Simulation summary

Within PBE+D3, a sheet of Bi2Te2Se is found to have a VBM depth below vacuum of 5.35 eV.
Within PBE, W5Mo3N8 (C2/m) (+1.2% uniaxial strain along [001]) is found to have a N(E) within ~0.4 eV of EF of 0.445 states/eV per atom, a strain-induced change in total energy of 2.998 meV per atom and a uniaxial tensile stress (negative in compression) of 8.207 GPa.
Within AM05, C (Fd-3m) (+3.6% biaxial strain in the (001) plane, other dimensions held) is found to have a computed Eg of 3.04 eV. When unstrained C (diamond, Fd-3m) is measured, the band gap is 5.5 eV (298 K).
Within PBE, Sn3Ni2Co4Fe3 (P-3m1) is found to have a density of 8.992 g/cm^3, a mean nearest-neighbour distance of 2.573 Å, an a-axis lattice constant of 4.246 Å, a c of 10.37 Å and a first-shell ⟨d⟩ at the Sn site of 2.728 Å.
AgCs5Te3 (P-62m) was studied in r²SCAN, where its mean atomic volume equals 55.1 Å^3/atom.
Ba3ZrNb2O9 (P4/mmm) was studied in MACE-MPA-0 (machine-learned potential), where its mean atomic volume equals 14.7 Å^3/atom.
eskolaite (chromium sesquioxide) (+1% biaxial strain in the (11-20) plane, other dimensions held) was studied in PBEsol, where its total magnetic moment per atom equals 0.00 μ_B/atom.
Al2GaPAs2 (P3m1) (+0.5% uniaxial strain along [0001]) was studied in SevenNet-l3i5 (machine-learned potential), where its strain-induced change in total energy equals 0.194 meV per atom and its uniaxial tensile stress (negative in compression) equals 0.555 GPa.
A sheet of tantalum carbosulfide (Ta2CS2) was studied in PBE+SOC, where its N(E) within ~0.2 eV of EF equals 0.278 states/eV per atom.
Li7NbO6 (R3) (-1% biaxial strain in the (0001) plane) was studied in PBE, where its electron effective mass equals 2.51 mₑ.
Within PET-OMat-S (machine-learned potential), Ga6InN7 (R-3m) is found to have a bulk modulus B of 190 GPa.
Within PET-OMAD-S (machine-learned potential), MoVN2 (P-6m2) (on the lattice of TiMoN2) (remark: without LO-TO splitting) is found to have a highest-frequency Γ mode without LO–TO splitting of 554 cm-1.